Calculated properties

[DFT-HSE06] BaSbO3 in R-3: mass per unit volume = 6.733 g/cm3, mean nearest-neighbor separation = 2.192 Å, cell length a = 5.992 Å, length of lattice vector c = 14.61 Å, mean interatomic distance between antimony and its 6 nearest neighbouring atoms = 2.123 Å
[DFT-r2SCAN] Pd10Au2InBi3 in Pmmm: mass per unit volume = 13.07 g/cm3, mean nearest-neighbor separation = 2.860 Å, cell length a = 5.901 Å, b lattice parameter = 5.936 Å, length of lattice vector c = 7.975 Å, mean interatomic distance between indium and its 12 nearest neighbouring atoms = 2.873 Å
[DFT-PBEsol] ZnGa2S2TeSe in P1: mass per unit volume = 4.767 g/cm3, mean nearest-neighbor separation = 2.379 Å, cell length a = 5.491 Å, b lattice parameter = 5.535 Å, length of lattice vector c = 6.566 Å, mean interatomic distance between tellurium and its 3 nearest neighbouring atoms = 2.604 Å
[DFT-PBEsol] SrAu2SnSe3S in P1: mass per unit volume = 6.779 g/cm3, mean nearest-neighbor separation = 2.488 Å, cell length a = 6.442 Å, b lattice parameter = 6.458 Å, length of lattice vector c = 6.598 Å, mean interatomic distance between selenium and its 2 nearest neighbouring atoms = 2.511 Å
[DFT-r2SCAN] Ga2Al6N6AsP in Cm: mass per unit volume = 3.946 g/cm3, mean nearest-neighbor separation = 1.958 Å, cell length a = 10.69 Å, b lattice parameter = 6.616 Å, length of lattice vector c = 7.879 Å, conventional unit cell angle β = 132.1 °
[DFT-PBEsol] tetragonal zircon BiVO4: mass per unit volume = 6.297 g/cm3, mean nearest-neighbor separation = 1.825 Å, cell length a = 7.304 Å, length of lattice vector c = 6.405 Å, mean interatomic distance between bismuth and its 8 nearest neighbouring atoms = 2.439 Å [expt.: density = 6.25 g/cm³ (dreyerite, X-ray), a = 7.303 Å (dreyerite, zircon type, single crystal, X-ray diffraction)]
[DFT-r2SCAN] Ta2Nb2N5 in Cm: mass per unit volume = 10.13 g/cm3, mean nearest-neighbor separation = 2.108 Å, cell length a = 9.713 Å, b lattice parameter = 4.277 Å, length of lattice vector c = 6.869 Å, conventional unit cell angle β = 134.8 °
[r2SCAN+D3(BJ)] SiGeS2 in Cm: mass per unit volume = 2.982 g/cm3, mean nearest-neighbor separation = 2.193 Å, mean interatomic distance between silicon and its 4 nearest neighbouring atoms = 2.286 Å, mean interatomic distance between germanium and its 4 nearest neighbouring atoms = 2.319 Å
[DFT-r2SCAN] Pb2CN2BrCl in Cm: mass per unit volume = 5.981 g/cm3, mean nearest-neighbor separation = 2.103 Å, cell length a = 9.789 Å, b lattice parameter = 4.182 Å, length of lattice vector c = 7.791 Å, conventional unit cell angle β = 97.29 °
[DFT-r2SCAN] Cs2Zn3Cd5P2As4 in Fmm2: mass per unit volume = 5.585 g/cm3, mean nearest-neighbor separation = 2.749 Å, cell length a = 8.679 Å, b lattice parameter = 8.812 Å, length of lattice vector c = 21.55 Å, mean interatomic distance between zinc and its 4 nearest neighbouring atoms = 2.654 Å
[DFT-r2SCAN] Mo3Ga3B in Imm2: mass per unit volume = 8.713 g/cm3, mean nearest-neighbor separation = 2.318 Å, cell length a = 3.176 Å, b lattice parameter = 3.889 Å, length of lattice vector c = 15.67 Å, mean interatomic distance between boron and its 2 nearest neighbouring atoms = 2.141 Å
[DFT-r2SCAN] ThZr2O6 in C2/m: mass per unit volume = 6.402 g/cm3, mean nearest-neighbor separation = 2.068 Å, cell length a = 10.69 Å, b lattice parameter = 3.953 Å, length of lattice vector c = 7.244 Å, conventional unit cell angle β = 120.1 °